MgFe2Ir4Al [P4mm], (001) surface
functional: r2SCAN
surface formation energy: 2.22 J/m²

magnesium selenide [P42/mnm, no. 136]
functional: r2SCAN
net magnetic moment μ: 0.00 μB/atom

BiTbSrBaO6 [F-43m, no. 216]
functional: HSE06
remark: 4f levels left out
computed direct band gap: 3.90 eV
computed E_g^SOC: 3.91 eV

Pd3Ni2 [I4/mmm, no. 139]
functional: PBEsol+DMFT at 600 K with a fixed double counting, paramagnetic
energy gap from paramagnetic DMFT: 0.0 eV
mass enhancement m*/m from DFT+DMFT: 2.05
Sommerfeld coefficient γ per formula unit from DMFT: 66.0 mJ/(mol K²)
highest DMFT-calculated instantaneous local moment along the quantization axis: 1.08 Bohr magnetons
largest screened local moment along one axis from paramagnetic DMFT: 0.61 Bohr magnetons

Zn3Fe2Ga4Te12 [I-42m]
functional: r2SCAN+rVV10
elastic shear modulus: 20 GPa
Young's modulus E: 50 GPa

AlLi2KSi4O10F2 [C2, no. 5]
functional: r2SCAN+rVV10
density ρ: 2.88 g/cm3
energy relative to the most stable decomposition products: -23 meV atom⁻¹
crystal binding energy relative to isolated atoms: 5.99 eV atom⁻¹
experiment: AlLi2KSi4O10F2 (polylithionite, C2/m): density = 2.817 g/cm³ (single crystal, natural mineral, some OH for F)

Zr2Mo2Si [C2/m]
functional: r2SCAN
net magnetic moment μ: 0.00 μB/atom

Fe17Ti6O32 [P1]
functional: r2SCAN+U
bulk elastic modulus: 152 GPa